According to ωB97X-D3(BJ), the gas-phase oxidative addition Mo(CH2CHCH2)Cp(CO) + HI → MoH(CH2CHCH2)CpI(CO) (remark: the path may end in a higher isomer of the product) has a I-H distance (broken bond, in the product) of 4.25 Å.